At the r²SCAN level, an indium dopant on a silicon site (InSi) in Y2Cu3Si (Pmm2, no. 25) (1 in every 4 substituted) shows a ΔE_sub of 0.8 eV.